Calculated properties

Ni/Cu(100) (single adatom, 1.5% biaxial tensile strain) by transition-state theory on RPBE with r²SCAN+rVV10's prefactor (remark: not checked against measurements) -> rate per path of hopping in the easiest direction (25 °C) 0.29 s⁻¹, rate per path of hopping in the easiest direction (100 °C) 120 s⁻¹, rate per path of hopping in the easiest direction (250 °C) 120000 s⁻¹, rate per path of hopping in the easiest direction (400 °C) 5.6e+06 s⁻¹